First-principles data

At the HSE06 level, Ta-for-S substitution in a freestanding 2H-phase MoS<sub>2</sub> monolayer (remark: a lower bound, as the guest's own compounds aren't counted; not checked against measurements) shows an energy of formation when neutral, molybdenum-rich, taking tantalum from its bcc crystal of 3.31 eV and an energy of formation when neutral, sulfur-rich, taking tantalum from its bcc crystal of 4.77 eV.
According to harmonic transition-state theory on RPBE//rev-vdW-DF2, the reaction Ru(hfac)2(CO)2* + O* → Ru(hfac)2(CO)* + CO2* on Ru(0001) (hfac: hexafluoroacetylacetonate) (remark: a lower path, on which other bonds change too, may exist) has a log10 k<sub>fwd</sub> (s⁻¹ per site, unit coverages) at 200 °C of 0.4, a log10 k<sub>fwd</sub> (s⁻¹ per site, unit coverages) at 300 °C of 2.7, a log10 k<sub>fwd</sub> (s⁻¹ per site, unit coverages) at 400 °C of 4.2 and a log10 of the reverse rate constant in s⁻¹ at 300 °C, per site at unit coverages of 3.8.
According to r2SCAN+rVV10, C2H4 adsorbed on hydroxylated wurtzite ZnO(0001), with 5.6 bridging OH per nm² (coverage 0.92 per nm², intact) (remark: the slab has an unscreened polarization field; a bond of the surface opens) has a surface deformation energy of 1.87 eV, an adsorbate distortion energy of 3.34 eV, an E<sub>int</sub> between the deformed adsorbate and surface of -5.87 eV, a dispersion component of the adsorption energy from the nonlocal correlation functional of -0.19 eV, a ΔE<sub>ZPE</sub> on adsorption of 0.11 eV and a top harmonic vibrational wavenumber of the adsorbate of 3029 cm^-1.
According to HISS, Zn on Al's site next to interstitial H in alpha-Al2O3 (R-3c) (net spin 1 μB at charge -1 and 0 μB at charge -2) (remark: one charge is never the lowest (negative U); the pair isn't bound at some charges; such values missed their lab check) has a vertical emission energy for radiative capture of an electron by the defect in charge state -1 of 1.24 eV, a Franck-Condon photoionization energy for electron release from charge -2 of 5.76 eV, a vertical transition energy for radiative hole capture, initial charge state -2 of 3.69 eV and a vertical absorption energy for exciting a valence band electron to the defect at charge -1 of 8.20 eV.
According to r²SCAN, the N–Li complex (N<sub>O</sub>–Li<sub>Ga</sub>) in beta-Ga<sub>2</sub>O<sub>3</sub> (charge +2, at a 3-fold site of O and a 4-fold site of Ga, C1 symmetry, local vibrational mode: the highest of 3) (remark: its lab check passed, but had no case like this) has a vibrational frequency in the harmonic approximation of 1119 cm^-1, an ω<sub>harm</sub> (80-site cell, 1 k-point) of 1115 cm^-1 and a harmonic LVM frequency (defect nitrogen as ¹⁵N instead of ¹⁴N) of 1097 cm^-1.
At the r2SCAN with HSE06 band edges level, Pt on Ga's site in luzonite Ga3AlAs4 (P-43m) (an ordered alloy) (remark: spin-orbit coupling matters here, and is left out; less sure for a partly filled d or f shell; a charge may not be stable; may be too deep) shows a trap level E<sub>t</sub> − E<sub>v</sub> (2+/+) of 0.05 eV and a trap depth E<sub>c</sub> − E<sub>t</sub> (2+/+) of 1.62 eV.
According to r²SCAN, an O atom (bonded to 4 Zn; 2.99 Å from the defect) at interstitial H (charge -1; as H on metal; nearest metals Zn at 1.7 Å, Zn at 2.0 Å, Zn at 2.4 Å, Zn at 2.5 Å and Zn at 2.9 Å) in gallium zinc oxide (amorphous, 1 Ga per 5 Zn) (remark: not checked against measurements; a learned potential made the glass; usually not the lowest form at this charge; without the cell's charged background, about 0.2 eV higher per unit of positive charge; with the core hole its sign may differ) has an O 1s XPS binding energy shift (initial-state approximation) referenced to the mean of all O sites in the defect-free film of -0.05 eV and an initial-state chemical shift of the O 1s XPS binding energy from the same atom's defect-free value of -0.08 eV.
According to RPBE, cubic BaF<sub>2</sub> (Fm-3m, #225) (fluorite-type structure, in shear on (001) along [110], other stresses relaxed) (remark: the same calculation in r2SCAN missed its lab check; in r2SCAN an instability sets in before the peak) has an ideal shear strength (first maximum of the true stress) of 3.11 GPa.
At the HSE06 level, B in an interstitial position in monoclinic Al<sub>3</sub>YN<sub>4</sub> (Cm, #8) (an ordered alloy) (remark: a lower state may be missing; the guest may have taken a host atom's site; a charge may not be stable; this method missed its lab check on levels) shows a ZPL energy for hole capture by the +2 charge state of 2.53 eV, a relaxation energy for hole capture in charge state +2 of 0.78 eV, an average phonon energy for hole capture in charge state +2 of 64 meV, a Huang–Rhys factor (lower bound) for hole capture in the +2 charge state of 12.2, a classical hole capture barrier from the configuration coordinate diagram (initial charge +2) of 0.99 eV and an emission peak energy for radiative hole capture in charge state +2 of 1.76 eV.
According to HISS, interstitial H near the interface of SiO2 on Si(111) (2.0 Å into the amorphous SiO2 from interface 1, bonded to 1 O at charge +1, bonded to 1 Si at charge -1, Fermi level at the VBM of Si, against H2 molecules) (remark: one site in one model; its depth differs with its charge; not checked against measurements) has a formation energy (q = -1) of 2.41 eV.
According to LAK on r2SCAN geometries, an O atom (bonded to 2 In and 2 Ga; 2.71 Å from the defect) at interstitial H (charge -1; as H on metal; nearest metals Ga at 1.6 Å, In at 2.3 Å, In at 3.0 Å, Ga at 3.4 Å and In at 3.5 Å) in indium gallium oxide (amorphous, 3 In per 1 Ga) (remark: such values missed their lab check; a learned potential made the glass; usually not the lowest form at this charge; includes a lasting rearrangement of the glass; the sign means little, as η is near 1) has an electric quadrupole coupling constant C_Q of the O-17 nucleus of -2.34 MHz.
At the r2SCAN+rVV10 level, RuO<sub>4</sub> adsorbed at the bare (100) facet of MgO (coverage 0.71 per nm², intact) (remark: the gap nearly closes, so it's sensitive to the cell and method) shows a surface deformation energy of 0.09 eV, an adsorbate distortion energy of 0.25 eV, an E<sub>int</sub> between the deformed adsorbate and surface of -1.38 eV, a dispersion component of the adsorption energy from the nonlocal correlation functional of -0.31 eV, a ΔE<sub>ZPE</sub> on adsorption of 0.01 eV and a top harmonic vibrational wavenumber of the adsorbate of 955 cm^-1.
At the r²SCAN level, GaP (F-43m) with Cd on 3.12% of the Ga sites (7.7×10²⁰ cm⁻³) (periodic array of neutral dopants, at the undoped r2SCAN lattice) (remark: not checked against measurements) shows a spin-orbit correction to the Fermi level's depth below the valence band maximum of the undoped host with rigid bands at the same hole density of 0.026 eV.
At the RPBE + transition-state theory with a kT/h prefactor level, a-Al<sub>2</sub>O<sub>3</sub>/a-SiO<sub>2</sub> interface with a nearby oxygen vacancy (0.5 Å into the amorphous SiO2 from interface 1, total charge 0, reaction: the O vacancy + H2 → 2 H on its cations) (remark: one path at one site in one model; not checked against measurements) shows a log₁₀ of the forward reaction rate (s⁻¹) including zero-point energy at 125 °C of -20.4, a log₁₀ of the forward reaction rate (s⁻¹) including zero-point energy at 400 °C of -6.6, a log10(k<sub>reverse</sub> [s⁻¹]) at 125 °C, incl. ZPE of -17.9 and a log10(k<sub>reverse</sub> [s⁻¹]) at 400 °C, incl. ZPE of -5.1.
According to r2SCAN+rVV10, an N atom (in C5H12CuNO; bonded to 3 C and Cu) of the adsorbed product of the step O-H* + Cu(dmap)2 → O-Cu(dmap)* + Hdmap (dmap = 1-dimethylamino-2-propoxo) on low-cristobalite SiO<sub>2</sub> (101) facet terminated by single silanols at 4.9/nm² (coverage 0.61 per nm²) (remark: the product may have lower forms) has a shortest N–C bond of 1.47 Å, a maximum bond distance r<sub>max</sub>(N–C) of 1.48 Å, a r(N-Cu) of 2.04 Å and a z coordinate relative to the highest non-hydrogen atom of the slab without adsorbate of 1.8 Å.
At the r2SCAN ΔSCF level, the Y–Sn complex (Y<sub>Hf</sub>–Sn<sub>Hf</sub>) in monoclinic HfO<sub>2</sub> (charge -1, atom: Y with 7 O at 2.17 to 2.37 Å, part of the defect) (remark: such values missed their lab check, which had only other elements) shows an Y 3d XPS chemical shift vs. Y on the Hf site (q = -1) of 0.10 eV, an initial-state Y 3d binding-energy shift with respect to the Y_Hf defect with charge -1 of 0.10 eV and an Y 3d XPS shift due to final-state effects (referenced to yttrium substituting for hafnium in the -1 charge state) of 0.00 eV.
At the optB88-vdW//rev-vdW-DF2 level, the surface reaction SiFI₂(a) → SiI₂(a) + F(a) on the Si termination of HfSi(210) (unit cell axes b < c < a) (remark: the same calculation in rev-vdW-DF2 missed its lab check) shows an energy barrier for the surface reaction from the adsorbed initial state of 0.66 eV.
According to DD-RSH-CAM, a Be dopant on a Hf site in hafnon (HfSiO<sub>4</sub>) has a shortest Be–O separation, defect charge -1 of 1.54 Å, an off-center distance of the Be dopant, charge state -1 of 1.21 Å, a shortest Be–O separation, defect charge -2 of 1.55 Å and an off-center distance of the Be dopant, charge state -2 of 1.17 Å.
At the PBEsol on r2SCAN geometries level, an Ti atom dissolved interstitially in amorphous SiO<sub>2</sub> (mean over cells' lowest sites) (remark: not checked against measurements; a learned potential made the glass) shows a trap level E<sub>t</sub> − E<sub>v</sub> (3+/2+) of 1.17 eV, a trap level E<sub>t</sub> − E<sub>v</sub> (2+/+) of 1.68 eV and a trap level E<sub>t</sub> − E<sub>v</sub> (+/0) of 3.73 eV.
According to r2SCAN+rVV10//rev-vdW-DF2, CF<sub>2</sub>* → CF* + F* on Mo(110) (remark: the same calculation in rev-vdW-DF2 missed its lab check; no saddle, as the path falls straight to the products) has a top of the proposed energy profile, referenced to the adsorbed reactant of 0.02 eV.
According to r²SCAN, ruthenium at the symmetric [1-10] tilt boundary Σ3 (112) of fcc iridium (substituting for Ir, 5.52 solute atoms per nm²) (remark: the solute's site lies off the boundary plane) has a nearest-neighbour Ru–Ir spacing (minimum) of 2.64 Å, a minimum Ru-Ru distance of 2.72 Å, a Bader-analysis charge state of the ruthenium solute (negative = electrons gained) of 0.33 e and a grain boundary expansion relative to the clean boundary, measured along the boundary normal of -0.03 Å.
According to PBE0-D3(BJ) on r2SCAN+rVV10 geometries, one H2 molecule in MgAl<sub>2</sub>O<sub>4</sub> with an amorphous structure (at one cell's lowest site, centred 2.46 Å from the nearest atom of the undisturbed glass, closest contact H to O 2.40 Å) (remark: not checked against measurements; a learned potential made the glass) has a dissolution energy (referenced to the free gas, negative if favorable) of 0.12 eV.
According to PBEsol ΔSCF on r2SCAN+rVV10 geometries, a surface O atom (bonded to 2 Ti, and to Ti of the adsorbate; 1.1 Å below the adsorbate-free surface's top heavy atom) beside the adsorbed product of the step O-TiCl3* + H2O → O-TiCl2(OH)* + HCl (earlier: TiCl4 binds at O-H and loses Cl as HCl) on hydroxylated anatase TiO<sub>2</sub> (001) facet with 4.7 singly coordinated OH groups per nm² (coverage 0.78 per nm²) (remark: its lab check passed, but had no case like this; the real surface's full reconstruction is left out; the product may have lower forms) has an O 1s BE (vs. E<sub>vac</sub> of the adsorbate-free surface, one-point calibration to experiment) of 536.00 eV and an oxygen 1s core-electron binding energy shift (ΔCEBE) from the same level in the substrate of 0.31 eV.
According to HSE06, the vacancy–Mn complex (V<sub>N</sub>–Mn<sub>Ga</sub>) in GaN (charge 0, spin 5/2, about Cs symmetry, nucleus: Ga with 4 N at 1.94 to 1.97 Å, 5.13 Å from the atom with the most spin) has a ⁶⁹Ga quadrupole coupling constant of 6.86 MHz, a η<sub>EFG</sub> of 0.04, a Voronoi spin population of the atom of 0.004 electrons, a site-projected net spin of s character (PAW sphere) of 0.001 electrons and a p-projected spin magnetization within the atom's PAW sphere of 0.003 electrons.
At the HSE06 level, a near-interface interstitial O atom in the Al<sub>2</sub>SiO<sub>5</sub>-on-GaN(0001) stack (5.4 Å into the GaN from interface 2, the N face, (000-1), of GaN against Al2SiO5, bonded to 4 Ga at charge +2, bonded to 3 Ga at charge -2, Fermi level at the VBM of GaN, against O2 molecules) (remark: one site in one model; includes a wider rearrangement of the stack; the defect moves or rebonds away from this site; not checked against measurements) shows a formation energy (q = +2) of -1.25 eV and a formation energy (q = +1) of 0.24 eV.
According to ωB97M-V/SMD//B3LYP-D4 with 12 explicit outer waters, [Zr(C<sub>4</sub>H<sub>4</sub>O<sub>6</sub>)(H<sub>2</sub>O)<sub>6</sub>]²⁺ = [Zr(C<sub>4</sub>H<sub>4</sub>O<sub>6</sub>)(OH)(H<sub>2</sub>O)<sub>4</sub>]⁺ + H<sub>2</sub>O + H⁺ (aqueous) (ligand, in any protonation state: L-tartrate) (remark: this method missed its lab check; the method's mean absolute error on like measurements is 1.6 log units) has a pK_a at 25 °C of 5.6 and a standard reaction Gibbs energy at 25 °C of 32.2 kJ mol⁻¹.
At the transition-state theory on RPBE with r2SCAN+rVV10's prefactor level, a single Cu adatom on Al(111) with Ti in a quarter of its top layer (remark: not checked against measurements; the adatom is metastable, as it's lower once it enters or rearranges the surface; the added element's arrangement is assumed) shows a per-path rate constant for hopping in the lowest-barrier direction at 25 °C of 2.2e+09 s⁻¹, a per-path rate constant for hopping in the lowest-barrier direction at 100 °C of 8.4e+09 s⁻¹ and a per-path rate constant for hopping in the lowest-barrier direction at 250 °C of 3.9e+10 s⁻¹.
According to r²SCAN, Mg segregant at the coincidence interface between Rh(111) and β-Si<sub>3</sub>N<sub>4</sub>(0001) (substituting on the most compressed Rh site, one solute atom per 1.56 nm², matched at 25:3 surface cells, rotated by 30°, Si3N4 strained by 2% and 2%) (remark: not checked against measurements; an idealized interface, with no sites tried inside the Si3N4) has an E<sub>seg</sub> relative to a substitutional site in bulk Rh (negative if bound) of 0.01 eV.
At the ωB97M-V/C-PCM//B3LYP-D4 level, the aqueous cleavage of the Si-O bond of Si(C2H5)(CH3)2-OSiH3 (a cluster model of a silylated oxide or low-k film) by HF (3 further explicit waters, etchant at 1 mol/L, an alternative to the lowest path found, associative path) (remark: this method missed its lab check) shows a free energy of activation ΔG<sub>act</sub> (25 °C, max. rise from reactants or any prior minimum) of 125.7 kJ mol⁻¹.
According to B3LYP-D4/C-PCM, the oxidation of the Si-Si bond in the silicon cluster model SiF<sub>3</sub>-SiH<sub>2</sub>F by H<sub>2</sub>O<sub>2</sub> in aqueous solution (3 further explicit waters, etchant at 1 mol/L, multistep oxidation) (remark: this method missed its lab check) has a G(top) − G(bottom) at 25 °C for the two points that set the ωB97M-V barrier of 25.6 kJ mol⁻¹.
At the LAK ΔSCF on r2SCAN geometries level, a Zn atom (neighbours O at 1.99, 1.99, 2.01 and 2.08 Å; nearest metal Ga at 2.80 Å; 2.92 Å from the defect) at interstitial H (charge +1; as a hydroxyl; nearest metals Ga at 2.5 Å, Ga at 2.5 Å, Zn at 2.9 Å, In at 3.0 Å and In at 4.0 Å) in amorphous InGaZnO_x (In/Ga/Zn molar ratio 1/2/1) (remark: not checked against measurements; a learned potential made the glass; includes a lasting rearrangement of the glass; without the cell's charged background, about 0.2 eV higher per unit of positive charge) shows a ΔE<sub>B</sub>(Zn 2p) with respect to the pristine-film Zn average of 0.29 eV.
According to harmonic transition-state theory on r2SCAN+rVV10//rev-vdW-DF2, AlCl* dissociation to Al* + Cl* on O-precovered (8.9 nm⁻²) Al/Rh-terminated RhAl(110) (1.01 nm² cell) (remark: the same calculation in rev-vdW-DF2 missed its lab check on clean surfaces' barriers; the surface itself rearranges; the layer rearranges into a higher form than its reference, and a lower one may exist; the saddle has no imaginary mode on a rigid slab; may include a further rebuilding of the surface) has a log10 of the forward rate constant in s⁻¹ at 200 °C of -2.6, a log10 of the forward rate constant in s⁻¹ at 300 °C of 0.1 and a log10 of the forward rate constant in s⁻¹ at 400 °C of 1.9.